First-principles data

[r²SCAN] intermetallic Sc₃Ni₂In₃ (P-62m, No. 189): ⟨V_Bader⟩(Sc) = 11.6 Å3, ⟨V_Bader⟩(Ni) = 20.0 Å3, ⟨V_Bader⟩(In) = 25.6 Å3
[r2SCAN+U+rVV10] TlSrFe₂Br₈ (thallium strontium iron bromide) (P1, No. 1): ⟨V_Bader⟩(Tl) = 34.5 Å3, ⟨V_Bader⟩(Sr) = 19.9 Å3, ⟨V_Bader⟩(Fe) = 13.4 Å3, ⟨V_Bader⟩(Br) = 39.3 Å3
[r2SCAN+rVV10] La₄Bi₂N₂Se (C2/m, No. 12): ⟨V_Bader⟩(La) = 24.3 Å3, ⟨V_Bader⟩(Bi) = 50.3 Å3, ⟨V_Bader⟩(N) = 17.2 Å3, ⟨V_Bader⟩(Se) = 33.6 Å3
[r²SCAN] Hf₂ZnGe (hafnium zinc germanide) (P2₁/m, No. 11): ⟨V_Bader⟩(Hf) = 15.8 Å3, ⟨V_Bader⟩(Zn) = 18.7 Å3, ⟨V_Bader⟩(Ge) = 22.2 Å3
[r²SCAN] ZrTaC (zirconium tantalum carbide) (Pmmn, No. 59): ⟨V_Bader⟩(Zr) = 18.2 Å3, ⟨V_Bader⟩(Ta) = 16.0 Å3, ⟨V_Bader⟩(C) = 12.6 Å3
[r²SCAN] CrMnRuGe (chromium manganese ruthenium germanide) (F-43m, No. 216): ⟨V_Bader⟩(Cr) = 11.1 Å3, ⟨V_Bader⟩(Mn) = 10.9 Å3, ⟨V_Bader⟩(Ru) = 17.2 Å3, ⟨V_Bader⟩(Ge) = 14.7 Å3
[r2SCAN+U] Bi2NiHfO6 (P21/c): ⟨V_Bader⟩(Bi) = 16.9 Å3, ⟨V_Bader⟩(Ni) = 9.0 Å3, ⟨V_Bader⟩(Hf) = 9.7 Å3, ⟨V_Bader⟩(O) = 12.6 Å3
[r2SCAN+rVV10] Rb₂PuI₆ (rubidium plutonium iodide) (P-1, No. 2): ⟨V_Bader⟩(Rb) = 31.7 Å3, ⟨V_Bader⟩(Pu) = 20.7 Å3, ⟨V_Bader⟩(I) = 51.6 Å3
[r2SCAN+rVV10] RbLiSeCl₆ (P312, No. 149): ⟨V_Bader⟩(Rb) = 28.5 Å3, ⟨V_Bader⟩(Li) = 3.5 Å3, ⟨V_Bader⟩(Se) = 13.5 Å3, ⟨V_Bader⟩(Cl) = 31.8 Å3
[r²SCAN] Mg₂ScSe₃ (magnesium scandium selenide) (C2/m, No. 12): ⟨V_Bader⟩(Mg) = 6.1 Å3, ⟨V_Bader⟩(Sc) = 11.9 Å3, ⟨V_Bader⟩(Se) = 33.7 Å3
[r²SCAN] NaBiWTeO8 (I-4): ⟨V_Bader⟩(Na) = 8.2 Å3, ⟨V_Bader⟩(Bi) = 16.3 Å3, ⟨V_Bader⟩(W) = 10.1 Å3, ⟨V_Bader⟩(Te) = 10.7 Å3, ⟨V_Bader⟩(O) = 14.4 Å3
[r²SCAN] intermetallic Ca₄Pd (I4₁/amd, No. 141): ⟨V_Bader⟩(Ca) = 25.5 Å3, ⟨V_Bader⟩(Pd) = 62.4 Å3
[r²SCAN] K₅SiO₄(OH) (C2/m, No. 12): ⟨V_Bader⟩(K) = 19.4 Å3, ⟨V_Bader⟩(H) = 3.3 Å3, ⟨V_Bader⟩(Si) = 2.9 Å3, ⟨V_Bader⟩(O) = 18.8 Å3
[r²SCAN] Ti₂N₂F (I4/mmm, No. 139): ⟨V_Bader⟩(Ti) = 7.4 Å3, ⟨V_Bader⟩(N) = 12.4 Å3, ⟨V_Bader⟩(F) = 12.9 Å3
[r2SCAN+U] Mn₆O₇F₅ (P1, No. 1): ⟨V_Bader⟩(Mn) = 7.9 Å3, ⟨V_Bader⟩(O) = 12.8 Å3, ⟨V_Bader⟩(F) = 12.2 Å3
[r2SCAN+U] RaFeF6 (C2/m): ⟨V_Bader⟩(Ra) = 26.4 Å3, ⟨V_Bader⟩(Fe) = 6.3 Å3, ⟨V_Bader⟩(F) = 14.3 Å3
[r²SCAN] KSc(CO₃)₂ (R-3, No. 148): ⟨V_Bader⟩(K) = 19.2 Å3, ⟨V_Bader⟩(Sc) = 8.4 Å3, ⟨V_Bader⟩(C) = 3.3 Å3, ⟨V_Bader⟩(O) = 15.6 Å3
[r²SCAN] Rh3Zn2Si (Cmmm): ⟨V_Bader⟩(Rh) = 15.8 Å3, ⟨V_Bader⟩(Zn) = 10.3 Å3, ⟨V_Bader⟩(Si) = 9.7 Å3
[r2SCAN+rVV10] Rb10Se4S (I4/m): ⟨V_Bader⟩(Rb) = 31.5 Å3, ⟨V_Bader⟩(Se) = 53.1 Å3, ⟨V_Bader⟩(S) = 46.9 Å3
[r2SCAN+rVV10] Hg₂SnBr₂ (mercury tin bromide) (R-3m, No. 166): ⟨V_Bader⟩(Hg) = 37.2 Å3, ⟨V_Bader⟩(Sn) = 23.1 Å3, ⟨V_Bader⟩(Br) = 35.9 Å3
[r²SCAN] Pa(BH₄)₃ (Fm-3c, No. 226): ⟨V_Bader⟩(Pa) = 20.1 Å3, ⟨V_Bader⟩(B) = 3.6 Å3, ⟨V_Bader⟩(H) = 9.9 Å3
[r²SCAN] BaPd₄Si₁₂ (barium palladium silicide) (Im-3, No. 204): ⟨V_Bader⟩(Ba) = 22.8 Å3, ⟨V_Bader⟩(Pd) = 20.1 Å3, ⟨V_Bader⟩(Si) = 16.5 Å3
[r2SCAN+rVV10] Cs3InSb2 (Ibam): ⟨V_Bader⟩(Cs) = 43.0 Å3, ⟨V_Bader⟩(In) = 25.7 Å3, ⟨V_Bader⟩(Sb) = 56.3 Å3
[r²SCAN] LaY₂SnN (lanthanum yttrium tin nitride) (P4/mmm, No. 123): ⟨V_Bader⟩(La) = 23.2 Å3, ⟨V_Bader⟩(Y) = 17.8 Å3, ⟨V_Bader⟩(Sn) = 44.0 Å3, ⟨V_Bader⟩(N) = 15.7 Å3